Computed values

r2SCAN meta-GGA predicts that polar orthorhombic (Pca21) ZrO2 with Al on 3.12% of the cation sites and V on 3.12% of the cation sites (stress-free, one quasi-random Zr30AlVO64 cell, uniform polarization reversal with oxygen crossing the cation planes, through Pbcm) (remark: not checked against measurements) has a barrier height for polarization switching of 141.5 meV per formula unit, an energy difference between the reversed and initial states at fixed dopant positions of -3.1 meV per formula unit and a P_sp (half the switching charge along c) of 77.0 μC/cm2. DFT (PBEsol) predicts that the solute element Pt at the (111)-oriented free surface of copper (space group Fm-3m) (Pt dopant occupying a surface Cu lattice site in the middle of the terrace, one dopant per 7.6 Å step length, non-reconstructed (332) vicinal slab, 11.7 Å terraces, close-packed B-step with a triangular microfacet) has a Δz above the unrelaxed top layer of the terrace of 0.00 Å and a minimum Pt-Cu distance of 2.54 Å. PBEsol on r2SCAN+rVV10 geometries predicts that an orthorhombic (Pca2_1) Hf₀.₅Zr₀.₅O₂(001) ferroelectric capacitor with Ti-terminated TiN(111) electrodes at zero bias (8 cation planes thick, ordered alloy, rock-salt TiN strained to fit the film, abrupt single-domain model, polarization counted from cubic fluorite, with W in place of all the outermost cations and 1 O added for each outermost cation at its top interface) (remark: not checked against measurements; sensitive to spin; such voltages were far off in lab checks, mostly with the wrong sign) has a (φ_n^top − φ_n^bottom)/e at zero displacement field of 1.50 V. r2SCAN+rVV10 predicts that aluminum and niobium co-doped HfO₂, antipolar orthorhombic phase (Pbca), at 6.25% and 6.25% of cation sites, respectively (epitaxial constraint: polar phase (001), biaxial strain +2%, orientation of lowest energy for this phase, 1 SQS, Hf₂₈Al₂Nb₂O₆₄) (remark: not checked against measurements) has a smallest of the three pseudocubic lattice parameters of 4.880 Å, a b_pc (a_pc ≤ b_pc ≤ c_pc) of 5.079 Å and a longest pseudocubic lattice constant of 5.339 Å. harmonic transition-state theory on RPBE//rev-vdW-DF2 gives surface Al(CH₃)₂Cl splitting into Al(CH₃)Cl and CH₃, all adsorbed, on Al/Ir-terminated IrAl(110) precovered with 9.8 F per nm² (surface cell area 1.02 nm²) (remark: the layer has a lower arrangement that the search missed; the barrier may be too high, as the path starts above the reactants' lowest state; the saddle has no imaginary mode on a rigid slab; the surface itself rearranges; the layer rearranges into a higher form than its reference, and a lower one may exist; the search may have missed a lower arrangement of the layer; may include a further rebuilding of the surface; an earlier saddle may be higher; may be too fast, as any rise to the separated fragments isn't counted; further bonds break past the saddle) a base-10 logarithm of the reaction probability per incident gas molecule at 300 °C, if not blocked by the layer of -2.8. PBEsol on rescaled r2SCAN geometries predicts that cleavage fracture on (111) planes in lead selenide (space group Fm-3m) (cleaved with a step, in-plane cell dimensions 4.37 × 7.57 Å) (remark: not checked against measurements; may be of another magnetic state; may depend on the slab's thickness) has a work of cleavage into two relaxed surfaces with the energetically most favourable structure found at the r2SCAN level of 0.869 J m-2. B3LYP-D4/C-PCM predicts that the aqueous cleavage of the Si-Ge bond of SiF3-Ge(SiH3)3 (a cluster model of SiGe) by HF2⁻ (3 further explicit waters, etchant at 1 mol/L, associative path) (remark: this method missed its lab check; the vibrations don't confirm a saddle; ωB97M-V's barriers for Ge and SiGe are far above those from measured etch rates) has an increase in Gibbs energy at 25 °C across the pair of points setting the barrier in ωB97M-V of 31.3 kJ mol⁻¹. HSE06 hybrid DFT predicts that C_O+H near the a-SiO₂/a-InGaZnO₄ interface (model 2) (d_int = 1.9 Å (in a-InGaZnO₄, from interface #1)) (remark: one site in one model; includes a wider rearrangement of the stack; an unsure charge correction; not checked against measurements) has an energy gain on capture of a free H atom (positive if bound) without change of the charge state +4 of 1.20 eV. ωB97M-V//ωB97X-D3(BJ) gives the gas-phase dissociative electron attachment e⁻ + MnCp(C2H4)(CO)2 → MnCp(CO)2⁻ + C2H4 (remark: not checked against measurements; the double hybrid and the other functionals disagree) an E_th (thermochemical, 0 K) of -0.07 eV. r2SCAN on HSE06 geometries gives Sc on Ga's site next to interstitial N in wurtzite GaN (space group P63mc) (charge +2, spin 1/2, about Cs symmetry, nucleus: Sc with 6 N at 2.02 to 2.40 Å, part of the defect, 2.36 Å from the atom with the most spin) an integrated spin magnetization in the atom's Voronoi volume of 0.024 electrons. r2SCAN molecular dynamics gives one impact of a neutral 25 eV Kr atom on slab of Si₀.₅Ge₀.₅(100)-(2×1) with one Cl at each end of every surface dimer (normal incidence at 0 K, aimed 0.1 Å off the highest Si, the path missing an Cl 1.9 Å above the top by 0.64 Å and a top-level Si by 0.10 Å) (remark: one trajectory, not a mean) a highest single-atom chlorine recoil energy in the target of 13.83 eV. LAK ΔSCF on r2SCAN geometries gives In-Ga-Zn oxide (amorphous, 3:1:1 metal atomic ratio) (non-defective cell, melt-quench realization 7) (remark: such values missed their lab check; a learned potential made the glass) a shift in mean XPS binding energy difference (O 1s − In 3d), referenced to crystalline In₂O₃ of 0.02 eV, a change in mean [BE(O 1s) − BE(Ga 2p)] vs. crystalline β-Ga₂O₃ of -0.34 eV and a shift in mean XPS binding energy difference (O 1s − Zn 2p), referenced to crystalline ZnO of -0.56 eV. r2SCAN+rVV10 predicts that the ligand transfer F* + HI → I* + HF, which hands I to a top Al atom (originally bonded to 2 O and 2 F) on F-covered amorphous Al₂O₃ (7.2 F atoms/nm²) (1.11 nm² surface cell) (remark: one patch of a glass that a learned potential made; the surface is metastable, as it has a lower form) has a zero-point correction to the activation barrier from the adsorbed state of -0.05 eV, a ΔZPE of the transition state relative to the separated reactants of -0.01 eV, a ΔZPE_ads (before reaction) of 0.04 eV and a ZPVE correction to ΔE_rxn (separated products relative to separated reactants) of 0.06 eV. rev-vdW-DF2 predicts that the band of the symmetric Hf-O stretch of O bonded to Hf and two Sn (mixed with the skeletal bend at Sn bonded to six O; one mode per cell) at the reacting site after the step HfCl4 → HfCl3* + Cl* on bare rutile SnO2(110) (1.3 nm² cell) (remark: the product may have lower forms) has an average length of the bonds undergoing the stretching vibration of 2.042 Å. DD-r2SCAN predicts that Al-site Be next to Al-site Ti in 2H-aluminum nitride (lowest-energy structure taken separately for each charge) (remark: not checked against measurements) has a lowest eigenvalue of the elastic dipole tensor in charge state -1, with the Fermi level at the VBM (positive for lattice expansion) of -9.1 eV, a second-largest principal value of the elastic dipole tensor P_ij at q = -1 with the Fermi level at the valence band edge (positive sign for expansion) of 6.2 eV and a maximum principal elastic dipole, charge -1, E_F − E_VBM = 0 (positive for expansion) of 8.1 eV. rev-vdW-DF2 gives an individual magnesium atom adsorbed on Si(111) whose outermost atoms are each terminated by one chlorine atom (remark: the same calculation in r2SCAN+rVV10 missed its lab check on metal adatoms; the adatom is metastable, as it's lower once it enters or rearranges the surface) an adatom adsorption energy E_ads (gas-phase atom as zero, negative if bound) of -0.624 eV. r2SCAN-D4//ωB97X-D3(BJ) gives the gas-phase ion-pair formation e⁻ + Zr(OMe)4(NCMe) → Zr(OMe)3(NCMe)⁺ + OCH3⁻ + e⁻ (NCMe: acetonitrile) (remark: not checked against measurements) an E_th (thermochemical, 0 K) of 7.17 eV. DFT (PBEsol) gives substitutional Ga on the Nb site at the 1/2⟨111⟩ edge dislocation in niobium (space group Im-3m) (b = 1/2⟨111⟩, line direction ⟨112⟩, slip plane (110), defect spacing of 8.0 Å along the line) a shortest bond length of Ga at the dislocation core of 2.59 Å, a Loewdin partial charge of the gallium atom at the dislocation core of -0.78 e, a distance from the dislocation core center to the most stable site of 0.8 Å and an excess Voronoi cell volume at its preferred segregation site in the solute-free core of -3.1 %. LAK on r2SCAN geometries gives an H atom (neighbours Zn at 1.54 Å (which has 3 O), In at 2.03 Å (4 O); nearest O at 2.34 and 2.77 Å) at an O vacancy with one H 2.6 Å away (charge -1; as H on metal; the missing O was bonded to 2 In and 2 Zn; the metals nearest to the vacant site are In at 1.6 Å, In at 1.9 Å, Zn at 2.6 Å, Zn at 2.7 Å and Zn at 2.9 Å) in In-Ga-Zn oxide (amorphous, 5:1:6 metal atomic ratio) (remark: such values missed their lab check, which had only other elements; a learned potential made the glass; it may ionize in a larger cell; metals trap two of the electrons, and in HSE06 such forms are almost never as stable as charge +1) a ²H QCC (C_Q) of 0.086 MHz and a quadrupolar asymmetry of 0.21. rev-vdW-DF2 gives HCO/Ru(0001) precovered with dmbd at a density of 1.3 nm⁻² (1.59 nm² cell, dmbd: 2,3-dimethylbutadiene) (remark: this method missed its lab check on clean surfaces; an adsorbed state may be short-lived; the clean surface's cell may differ in width) an adsorption energy penalty vs. the clean surface (positive = weaker binding) of 0.02 eV. PBEsol ΔSCF on r2SCAN+rVV10 geometries gives a C atom (in C2H8N, which has no bond to the surface; bonded to 3 H and N; one of 2 alike) of reacted HNMe2 (turned into C2H8N (with H from the slab, with no bond to the surface)) on α-quartz SiO₂(10-10) bearing 7.6 vicinal Si-OH per nm² (at a coverage of 0.76/nm²) (remark: its lab check passed, but had no case like this; other products may be lower) a C 1s binding energy (referenced to the vacuum level of the adsorbate-free surface, calibrated to one measured line) of 292.51 eV. r2SCAN meta-GGA gives a vacancy on the S sublattice next to interstitial H in zinc blende ZnS (space group F-43m) (charge state -1) (remark: the vacancy's electrons may be shared out unevenly) an average net Bader charge of 2 zinc atoms at a distance of 3.9 Å from the defect centre of 0.94 e and an average net Bader charge of 4 sulfur atoms at a distance of 4.3 Å from the defect centre of -0.94 e. r2SCAN on HSE06 geometries predicts that vanadium (V, which isn't a vacancy) on Si's site next to a vacancy of Si in 4H-SiC (space group P63mc) (4H polytype, charge -1, spin 1, on the hexagonal site of Si and the quasi-cubic site of Si, about Cs symmetry, nucleus: Si with 4 C at 1.84 to 1.90 Å, 1.84 Å from the atom with the most spin) has an integrated spin magnetization in the atom's Voronoi volume of 0.001 electrons. HSE06 hybrid DFT predicts that an O vacancy with 2 N in place of 2 O beside it near the interface of orthorhombic HfO2(100) on amorphous SiO2 (orthorhombic HfO₂ side, distance to interface 1 = 0.3 Å) (remark: one site in one model; shallow levels aren't counted; the defect moves or rebonds away from this site; includes a wider rearrangement of the stack; a more oxidized form may be more stable) has a preferred charge state with E_F at the top of the valence band of orthorhombic HfO₂ of 4 e and a stable charge state with the Fermi level at the CBM of orthorhombic HfO₂ of -2 e. r2SCAN+rVV10//rev-vdW-DF2 gives N(CH₃)₃(ads) → CH₃N(CH₂)CH₃(ads) + H(ads) on Al-terminated NiAl(100) (remark: not checked against measurements) a ΔE_r (each adsorbed species calculated separately) of -0.79 eV. rev-vdW-DF2 predicts that CHCO on Ir(100) (remark: this method missed its lab check) has an energy of formation from CH₄(g), H₂O(g) and H₂(g) of 1.96 eV. r2SCAN on HSE06 geometries predicts that Nb on Zr's site next to interstitial F in monoclinic ZrO2 (space group P21/c) (charge -2, spin 1, about C1 symmetry, nucleus: Nb with 7 O at 2.07 to 2.35 Å, part of the defect and with the most spin) has an integrated spin magnetization in the atom's Voronoi volume of 1.385 electrons. r2SCAN meta-GGA gives an O atom (bonded to 2 Ga and 1 Zn; to 1 In, 2 Ga and 1 Zn without the defect; 2.80 Å from the defect) at interstitial H (charge +1; as a hydroxyl; nearest metals Ga at 2.5 Å, Ga at 2.6 Å, Ga at 2.6 Å, Zn at 2.7 Å and In at 2.8 Å) in In-Ga-Zn oxide (amorphous, 2:3:1 metal atomic ratio) (remark: not checked against measurements; a learned potential made the glass; without the cell's charged background, about 0.2 eV higher per unit of positive charge; with the core hole its sign may differ) an initial-state oxygen 1s core-electron binding energy minus its mean value in the film without defects of -0.33 eV and a change in the atom's initial-state O 1s binding energy on introducing the defect of 0.30 eV. r2SCAN+rVV10 on rescaled PBEsol geometries gives the H adatom on the (110) surface of ruthenium aluminide (space group Pm-3m) ((5 4 -1) vicinal without reconstruction, 10.9 Å wide terraces separated by steps running along [1-11], H–H spacing 10.3 Å parallel to the steps) (remark: this method missed its lab check; run without spin, though a magnetic state may lie lower) an energy gain on moving from the preferred terrace site to the preferred step site (positive if more stable at the step) of -0.06 eV, a shift in step-edge energy per unit length for terrace-to-step transfer of hydrogen of 6 meV/Å, a log10 enrichment factor of the preferred step site over the preferred terrace site from dilute-limit Boltzmann statistics at 25 °C of -1.0, a log10 enrichment factor of the preferred step site over the preferred terrace site from dilute-limit Boltzmann statistics at 200 °C of -0.6 and a log10 enrichment factor of the preferred step site over the preferred terrace site from dilute-limit Boltzmann statistics at 400 °C of -0.4. rev-vdW-DF2 predicts that the band of the rock of CH3 bonded to Mo and Si (the 3rd highest in wavenumber of 3 such; one mode per cell) at the reacting site after the step SiMe3(NMe2) → SiMe3* + NMe2* on clean Mo(110) surface (cell area 1.1 nm²) (remark: such values missed their lab check in r2SCAN+rVV10; the product may have lower forms) has a harmonic vibrational frequency of 694 cm⁻¹. r2SCAN ΔSCF on r2SCAN+rVV10 geometries predicts that a Cl atom (in Cl4Ta; bonded to Ta; one of 4 alike) of the adsorbed product of the step O-H* + TaCl5 → O-TaCl4* + HCl on hydroxylated hexagonal La2O3(0001), with 10.0 OH per nm² (coverage 0.83 per nm²) (remark: not checked against measurements; one of several forms of this termination; the surface is metastable, as it has a lower form; the product may have lower forms) has an initial-state Cl 2p3/2 core-level shift vs. Cl bonded to Ta in gas-phase TaCl₅, averaged over 5 such atoms of -1.46 eV. RPBE//rev-vdW-DF2 gives Ni(tmeda)Cl₂* + Si* → Ni(tmeda)Cl* + SiCl* on Ni(111) (tmeda: tetramethylethylenediamine) (remark: this method puts whole depositions too far uphill) a ΔE_r (each adsorbed species calculated separately) of -1.35 eV.